{"compound": "gaseous NHF", "system": "name: fluorohydridonitrogen", "method": "r2SCAN-D4//ωB97X-D3(BJ)", "remark": "not checked against measurements; a ground state's spin is unsure", "IE_ad [eV]": 11.76}